{"formula": "HfNV", "sg": "P4/nmm", "xc": "r2SCAN", "net magnetization [Bohr magnetons per atom]": 0.00}
{"formula": "elpasolite Rb2NaAlF6", "sg": "Fm-3m", "xc": "r2SCAN0", "net magnetization [Bohr magnetons per atom]": 0.00}